DFT results

Ho2In (space group P63/mmc), (11-20) surface
functional: r2SCAN meta-GGA
workfunction: 3.43 eV